Simulation summary

We ran r²SCAN on MgTi5Ir6 (Immm) and found that its Ti 3d PDOS at E_F (states/eV/Ti atom) is 1.16 and its Ir 5d PDOS at E_F (states/eV/Ir atom) is 0.33.